According to DFT-PBE, ZrPtSi2 (Pmma, #51) has a heat of formation of -0.7 eV/atom.